Simulation summary

Q: What does HSE06 give for CaICl2 (space group P-1, No. 2)?
A: The calculated least direct gap is 2.03 eV, the calculated band gap with spin-orbit coupling is 1.90 eV and the calculated least direct gap with spin-orbit coupling is 1.90 eV.